Simulation summary

Formula	Space group	Case	Theory	Remark	Result
V2GaC MAX phase	-	(11-20) top surface, current along [1-100], single crystal with fully diffuse surfaces	r2SCAN + a Boltzmann size-effect model	not checked against measurements; its bulk resistivity comes from a calculation that missed its lab check	ρ(295 K) of a square wire, w = h = 5 nm 32.3 μΩ·cm; ρ(295 K) of a square wire, w = h = 10 nm 24.8 μΩ·cm; ρ(295 K) of a square wire, w = h = 20 nm 21.0 μΩ·cm
OH-terminated amorphous SiO2 (4.1 OH nm⁻²)	-	reaction Ru(chd)(CO)3 → Ru(chd)(CO)2* + CO (Ru(chd)(CO)3 = tricarbonyl(1,3-cyclohexadiene)ruthenium) at a full inhibitor layer of trimethoxy(propyl)silane (bound by Si(nPr)(OMe)3 + H* → SiC5H13O2* + CH4O; 2.8 per nm²), less one molecule per cell,, 1.45 nm² cell	optB88-vdW//r2SCAN+rVV10	not checked against measurements; one patch of a glass that a learned potential made; the slab has a lower form	reaction energy before product desorption, relative to the separated reactants 0.54 eV
gas-phase protolysis Co(acac)2 + HCOOH → Co(HCOO)(acac) + Hacac	-	Hacac: acetylacetone (enol), acac: acetylacetonate	ωB97M-V//ωB97X-D3(BJ)	this method missed its lab check on activation energies; the saddle lies below the separated products	298 K activation enthalpy along the spin-quartet route from the free reactants -11.2 kJ mol⁻¹
the aqueous equilibrium [Ni(CH2N5)(H2O)5]⁺ ⇌ [Ni(CH2N5)(OH)(H2O)4] + H⁺	-	ligand, in any protonation state: 5-aminotetrazolate	LC-ωPBE-D3(BJ)/SMD//B3LYP-D4 with no outer waters and a literature proton hydration energy	the same calculation in ωB97M-V/SMD missed its lab check; the method's mean absolute error on like measurements is 4.1 log units	pKa value at 25 °C 13.4
wurtzite-type Al0.67Sc0.33N containing Ge at 6.25% of cation sites and charge-balancing cation vacancies at 2.08% of cation sites	-	stress-free, one quasi-random Al28Sc16Ge3N48 cell	r²SCAN	the same calculation in r2SCAN+rVV10 missed its lab check	high-frequency dielectric constant perpendicular to the c axis 5.04; ε_∞,∥ 5.25
SiBrCH3* → SiCH3* + Br* on the Si-terminated NbSi2(10-12) surface	-	-	RPBE//rev-vdW-DF2	not checked against measurements	energy of reaction with all species adsorbed separately -0.83 eV
alpha-Al2O3	-	hydrogen interstitial defect next to a germanium dopant on an aluminum site, charge +1, spin 1/2, about C1 symmetry, nucleus: O with 3 Al at 1.87 to 1.94 Å and 1 Ge at 2.14 Å, 2.14 Å from the atom with the most spin	r2SCAN on HSE06 geometries	this charge is never the stable one; in a test radical the isotropic part was over 25% off the all-electron value	¹⁷O isotropic hyperfine coupling constant -80.2 MHz; electron–nuclear dipolar coupling constant T for ¹⁷O (A∥ = A_iso + 2T) -13.8 MHz
Rh	Fm-3m	Mg on Rh's site at the intrinsic stacking fault on (111)	PBEsol on r2SCAN geometries	not checked against measurements	ΔE_seg (site adjacent to the fault plane, nearest position, negative = segregation favored) -0.193 eV
NbNiB	Cmcm	r2SCAN structure, axes c < a < b	LAK + Boltzmann transport with a constant mean free path	not checked against measurements	orbital contribution to the transverse MR ratio (3-axis avg., B·λ = 100 T·nm) 1.4 %; orbital contribution to the transverse MR ratio (3-axis avg., B·λ = 1000 T·nm) 47 %; orbital Δρ_∥/ρ_0 averaged over three axes at Bℓ = 100 T·nm 0.54 %; orbital Δρ_∥/ρ_0 averaged over three axes at Bℓ = 1000 T·nm 11 %
pseudomorphic Zr/Hf(0001)	-	-	GGA-PBEsol	the same calculation in r2SCAN+rVV10 missed its lab check on wetting	energy per atom to add ML 1, referenced to strain-free bulk metal (negative if wetting) -0.08 eV; incremental formation energy per atom of layer 2 vs. unstrained bulk metal 0.02 eV; incremental formation energy per atom of layer 3 vs. unstrained bulk metal -0.01 eV; γ(1 ML/substrate) − γ(bare substrate), with μ_metal = E_bulk -0.15 J m⁻²; adsorption energy per atom of the first monolayer, free-atom reference (positive = exothermic) 6.87 eV; ΔE_bury per atom (first ML beneath one substrate layer) 0.11 eV
4-formula-unit SrTiO3 perovskite supercell with 1 Zr substituted for Ti	-	(110) film clamped to the lattice of SrRuO3, space group P1, pseudocubic axes a ≤ b	PBEsol on r2SCAN+rVV10 geometries	not checked against measurements; for one orientation of the dopants	avg. Sr Born effective charge (BEC, aa component) 2.52 e; mean Sr BEC along b 2.53 e; mean Born effective charge Z*_cc of Sr 2.55 e; avg. Zr Born effective charge (BEC, aa component) 6.53 e; mean Zr BEC along b 6.47 e; mean Born effective charge Z*_cc of Zr 6.64 e
In-doped wurtzite GaN with In on 33.3% of cation sites	-	(0001) film at 0% biaxial strain, one quasi-random Ga32In16N48 cell	LDA	not checked against measurements	longitudinal sound velocity v_33^D 7.18 km s⁻¹
a single Al adatom on Ag(111)	-	-	RPBE	the same calculation in r2SCAN+rVV10 missed its lab check on metal adatoms	adsorption energy relative to the free atom (negative = bound) -2.029 eV
gas-phase dissociation ZnCl(iPr-amd)⁺ → ZnCl + iPr-amd⁺ (rearranged)	-	iPr-amd: N,N'-diisopropylacetamidinato	ωB97M-V//ωB97X-D3(BJ)	not checked against measurements	ΔE_diss(0 K) 1.71 eV
SOCl2 adsorbate on non-crystalline HfO2 with an areal density of 6.7 OH groups per nm²	-	coverage 0.84 per nm², intact	r2SCAN+rVV10	one small patch, and a learned potential made the glass; at best metastable, as a reacted form is lower in r2SCAN+rVV10	Q_Bader(adsorbate), net -0.09 e; vacuum level shift upon adsorption 0.22 eV
dissociation of adsorbed SiH3CH3 to adsorbed SiH2CH3 and H on Sc/Si-terminated ScSi(010) (unit cell with c < a < b)	-	-	harmonic transition-state theory on r2SCAN+rVV10//rev-vdW-DF2	the same calculation in rev-vdW-DF2 missed its lab check on barriers; the program warned about an electronic state	log₁₀(k_−1/s⁻¹), reverse step, per site with θ = 1 for each reacting adsorbate, T = 300 °C 9.5